PBEsol ΔSCF on r2SCAN+rVV10 geometries predicts that a C atom (in C2H6ClSi; bonded to 3 H and Si; C-Si 1.83 Å) of reacted SiMe2Cl2 (split into C2H6ClSi (on O) and Cl (on Al)) on bare α-Al2O3(0001) (coverage 0.73 per nm²) (remark: its lab check passed, but had no case like this; other products may be lower) has a C 1s core ionization energy (relative to the vacuum level of the surface with no adsorbate, calibrated using one experimental peak) of 288.66 eV.
optB88-vdW//rev-vdW-DF2 gives NH3 on Ir(100) (remark: the same calculation in rev-vdW-DF2 missed its lab check) a chemisorption or physisorption energy (negative if bound) of -1.37 eV.
PBEsol on HSE06 geometries predicts that a complex of a Cl dopant on an O site and an Al dopant on a Zr site (Cl(O)–Al(Zr)) in monoclinic ZrO2 (charge -1, spin 1/2, on the O site with 3 Zr at a mean 2.09 Å, about C1 symmetry, nucleus: Zr with 7 O at 2.07 to 2.27 Å, 3.19 Å from the atom with the most spin) has a Voronoi spin population of the atom of 0.154 electrons.
rev-vdW-DF2 gives ZrCl4 on Al-terminated ZrAl3(110) with the ZrAl₃-type (D0₂₃) structure a shortest zirconium-zirconium bond from adsorbate to surface of 3.03 Å, a smallest bond length between Zr of the adsorbate and Al of the surface of 3.13 Å, a smallest bond length between Cl of the adsorbate and Al of the surface of 2.40 Å and a length of the longest Zr-Cl bond within the adsorbed species of 2.54 Å.
PBEsol on HSE06 geometries gives a complex of a vacant Ga site and a S dopant on an O site (Va(Ga)–S(O)) in beta-Ga2O3 (charge 0, spin 1/2, on the Ga site with 4 O at a mean 1.84 Å and the O site with 3 Ga at a mean 1.87 Å, about C1 symmetry, nucleus: Ga with 6 O at 1.93 to 2.05 Å, 3.08 Å from the atom with the most spin) (remark: a lower, rearranged state exists; the isotropic part lacks core polarization) a gallium-69 contact hyperfine constant of 53.2 MHz and an axial hyperfine coupling constant b of ⁶⁹Ga (with A∥ = a + 2b) of 2.51 MHz.
DD-r2SCAN gives a complex of substitutional Pt and substitutional B (Pt(Si)–B(Si)) in c-Si (energetically preferred configuration in each charge state) a lowest diagonal component of the elastic dipole tensor in its principal axes, for charge state +1 and a Fermi level at the valence band edge (positive if it swells the crystal) of -11.8 eV, a middle principal elastic dipole moment at charge +1, Fermi level at VBM (sign convention: positive expands the crystal) of -11.8 eV and a highest elastic dipole principal value for the defect with charge +1, Fermi level at the top of the valence band (expansion positive) of -11.5 eV.
DFT (r2SCAN) gives an O vacancy holding one H (charge 0; as H on metal; the missing O was bonded to 2 In and 2 Zn; nearest metals In at 1.7 Å, In at 2.1 Å, Zn at 2.5 Å, Zn at 2.7 Å and Zn at 2.9 Å) in amorphous In-Ga-Zn oxide (In:Ga:Zn = 5:1:6) (remark: not checked against measurements; a learned potential made the glass; it may ionize in a larger cell; this form is never the stable one in HSE06) a square root of the second central moment of the full EPR spectrum due to In, Ga and H hyperfine interactions of 444.2 mT, a standard deviation σ of the entire In, Ga and H hyperfine pattern in ESR after removing the nucleus with the largest contribution of 41.1 mT and an unpaired-spin participation ratio relative to the cell size (about 160 atoms) of 0.043.
r2SCAN-D4/SMD//B3LYP-D4 predicts that the aqueous cleavage of the Si-N bond of SiF2-NH in the ring SiF2NH(SiH2NH) (a cluster model of silicon nitride) by F⁻ (3 further explicit waters, etchant at 1 mol/L, associative path) (remark: this method missed its lab check) has a reactant-complex free energy at 25 °C, referenced to the free reactants of 25.5 kJ/mol, a Gibbs energy of activation Δ‡G for TS1 measured from the isolated reactants (formation of the Si-F bond, 25 °C) of 27.3 kJ/mol, a Gibbs energy change from the separated reactants to the first intermediate (adduct) at 25 °C of -20.2 kJ/mol, a ΔG(separated reactants → TS2) at 25 °C (H transfer) of -7.5 kJ/mol, a G(INT2, adduct) − G(separated reactants) at 25 °C of -14.7 kJ/mol and a G_rel of the 3rd intermediate (adduct, T = 25 °C, zero at isolated reactants) of -15.1 kJ/mol.